Calculated properties

| Formula | Space group | Functional | Lowest zone-center optical phonon frequency (negative if imaginary) [cm⁻¹] |
|---|---|---|---|
| wurtzite HgSe | P63mc | CHGNet 0.3.0 (machine-learned potential) | 21.19 |
| hexagonal-diamond Ge | P63/mmc | Tersoff (force field) | 110.9 |
| ruthenium oxide (Ru3O) | P-31c, No. 163 | PET-OMAD-S (machine-learned potential) | 51.77 |
| WSiAs | P4/nmm, No. 129 | BLYP | 101.3 |